First-principles data

| formula | space group | system | method | remark | result |
|---|---|---|---|---|---|
| Br⁻ production by DEA to gas-phase SOBr with SO as the neutral fragment | - | - | r2SCAN-D4//ωB97X-D3(BJ) | not checked against measurements | Eth (thermochemical, 0 K) -1.36 eV |
| a-In–Ga–Zn–O with cation ratio In:Ga:Zn = 1:1:4 | - | Zn atom (neighbours O at 2.02, 2.02, 2.02 and 2.02 Å; nearest metal Zn at 2.83 Å; 4.18 Å from the defect) at interstitial H (charge 0; as H on metal; nearest metals Zn at 1.8 Å, Zn at 1.9 Å, Zn at 2.9 Å, Zn at 2.9 Å and Ga at 3.2 Å) | r2SCAN meta-GGA | a learned potential made the glass; the isotropic part lacks core polarization; this form is never the stable one in HSE06 | ⁶⁷Zn isotropic hf coupling -5.0 MHz; smallest-magnitude principal value of the ⁶⁷Zn hyperfine tensor -4.6 MHz; ⁶⁷Zn hyperfine tensor eigenvalue of second-largest magnitude -4.8 MHz; ⁶⁷Zn hyperfine tensor eigenvalue of greatest magnitude -5.7 MHz |
| cyclo[CH2CH2CH2CH2CH2CH2CHCH] adsorbed on Ir(111) | - | - | rev-vdW-DF2 | this method missed its lab check | adsorption energy ΔE_ads (exothermic negative) -1.67 eV; ΔEf [CH4(g)/H2(g) reference] 5.19 eV |
| atomic H adsorbed on fluorinated wurtzite ZnO(0001), with 5.6 bridging F per nm² | - | coverage 0.92 per nm² | RPBE-D3//r2SCAN+rVV10 | not checked against measurements; a self-trapped state could be lower; the gap nearly closes, so it's sensitive to the cell and method; the slab has an unscreened polarization field; a bond of the surface opens | adsorbate binding energy Eb (more negative = stronger binding) -2.30 eV; binding energy relative to ½ H2 (negative = more stable than ½ H2) -0.01 eV |
| a-In–Ga–Zn–O with cation ratio In:Ga:Zn = 4:1:1 | - | metal with a share of the trapped electrons at an O vacancy (charge 0) | LAK ΔSCF on r2SCAN geometries | not checked against measurements; a learned potential made the glass; some sites may ionize in a larger cell; some sites aren't minima in HSE06; some sites include a lasting rearrangement of the glass | In 3d core-level shift (CLS) averaged over 16 In sites and referenced to the mean In binding energy in the defect-free film -0.33 eV; minimum In 3d core-level shift (CLS) across 16 In sites, referenced to the mean In binding energy in the defect-free film -0.64 eV; highest indium 3d binding-energy shift among the 16 sites occupied by indium, with that element's mean in the defect-free film taken as zero 0.02 eV; In 3d XPS BE shift variability between sites where the probed atom is In (1 SD, n = 16) 0.22 eV; mean In 3d core-level binding-energy shift over the 11 sites bonded to 4 O (relative to the In mean in the defect-free film) -0.39 eV; mean In 3d core-level binding-energy shift over the 3 sites bonded to 5 O (relative to the In mean in the defect-free film) -0.16 eV |
| a-In–Ga–Zn–O with cation ratio In:Ga:Zn = 2:1:1 | - | Zn atom (bonded to 4 O; 3.70 Å from the defect) at interstitial H (charge -1; as H on metal; nearest metals Ga at 1.6 Å, In at 2.1 Å, Ga at 2.9 Å, Ga at 3.3 Å and Ga at 3.7 Å) | r2SCAN meta-GGA | not checked against measurements; a learned potential made the glass; usually not the lowest form at this charge; includes a lasting rearrangement of the glass; without the cell's charged background, about 0.2 eV higher per unit of positive charge; with the core hole its sign may differ | initial-state contribution to the Zn 1s binding energy shift from the average over Zn atoms in the defect-free film -0.25 eV; change in the atom's initial-state Zn 1s binding energy on introducing the defect -0.08 eV |
| CrOF2 + O⁺ + 2e⁻ channel in the electron ionization of gas-phase CrO2F2 | - | - | B2GP-PLYP-D3(BJ)//ωB97X-D3(BJ) | not checked against measurements; the double hybrid and the other functionals disagree; spin-contaminated | Eth (thermochemical, 0 K) 19.69 eV |
| cubic Sc2O3 | Ia-3 | N on O's site next to a vacancy of Sc, charge +2, C1 symmetry, local vibrational mode: the 3rd highest of 3 | PBEsol at r2SCAN's lattice | its lab check passed, but had no case like this | ν_harm 795 cm^-1 |